{"compound": "RuPdNi2Ge4", "space_group": "Pm", "system": "(001)-plane biaxial strain: -2.25%", "method": "DFT (r2SCAN)", "calculated Eg [eV]": 0.00}
{"compound": "Ca4Ni3F14", "space_group": "P-62m", "method": "PBE+U", "a-axis length [Å]": 6.610, "length of lattice vector c [Å]": 6.894}
{"compound": "Os2N3F3", "space_group": "C2", "method": "DFT (PBE)", "density of states N(E) averaged over approximately EF ± 0.2 eV [states/eV per atom]": 0.291}
{"compound": "YSc4In3N8", "space_group": "Pm", "method": "hybrid DFT (HSE06)", "calculated Eg [eV]": 2.29}
{"compound": "GaInNAs", "space_group": "R3m", "system": "at p = 2 GPa", "method": "r2SCAN+rVV10", "density of states N(E) averaged over approximately EF ± 0.2 eV [states/eV per atom]": 0.203}
{"compound": "ordered AgCl0.25I0.75", "space_group": "P3m1", "method": "MACE-MPA-0+D3(BJ) (machine-learned potential)", "E_form [eV atom⁻¹]": -0.44}
{"compound": "W2Mo2Se7Te", "space_group": "Pm", "method": "PBE0@PBE", "calculated direct gap Eg,dir [eV]": 2.114}
{"compound": "TiWO5", "space_group": "I4mm", "system": "cell parameters taken from SnWO5", "method": "r2SCAN+D3(BJ)", "remark": "doubtful", "conduction-band effective mass [mₑ]": 0.44}
{"compound": "NiAs-type NiTe", "space_group": "P63/mmc", "system": "+0.5% biaxial strain in the (0001) plane", "method": "DFT (r2SCAN)", "remark": "without LO-TO splitting", "highest optical phonon frequency at Γ [cm^-1]": 196}
{"compound": "ordered Sn0.75Si0.25Se2", "space_group": "C2/m", "system": "cell parameters taken from Ti3SiSe8", "method": "DFT (PBE)", "density of states N(E) averaged over approximately EF ± 0.4 eV [states/eV per atom]": 0.288}
{"compound": "Mo2Rh3", "space_group": "P-3m1", "method": "vdW-DF-C09", "remark": "doubtful: it includes the strain energy of another functional's geometry", "E_form [eV atom⁻¹]": 0.10}
{"compound": "Ce2GdO3", "space_group": "P-3m1", "method": "DFT (PBEsol)", "V/N [A^3/atom]": 14.6}
{"compound": "delta-NbN", "method": "DFT (PBE)", "E_form [eV atom⁻¹]": -1.18, "lab value": "NbN (phase not stated): formation enthalpy = -59 kcal/mol (298 K)"}
{"compound": "RuMnCoSi", "space_group": "F-43m", "method": "DFT (r2SCAN)", "density of states N(E) averaged over approximately EF ± 0.2 eV [states/eV per atom]": 0.444, "average Fermi velocity [10⁵ m/s]": 1.866, "spin polarization P close to the Fermi level [%]": 85.20, "highest spin moment of any atom [Bohr magnetons]": 3.102}
{"compound": "In2SbBi", "space_group": "P4mm", "system": "+2.25% biaxial strain in the (001) plane, other dimensions held", "method": "PBE+D3(BJ)", "mean distance to the closest neighbouring atom [Å]": 3.096, "shortest Sb–neighbor distance in the first coordination shell [Å]": 3.056, "longest center-to-vertex distance in the Sb coordination polyhedron [Å]": 3.078}
{"compound": "PTaC2", "space_group": "P3m1", "method": "PET-MAD-S 1.6 (machine-learned potential)", "remark": "doubtful: it relaxed to a cell whose proportions differ from the given one's by over 8%", "C11 [GPa]": 280.8, "C12 [GPa]": 90.44, "C13 [GPa]": 1.37, "C33 [GPa]": -0.04, "C44 [GPa]": -0.44}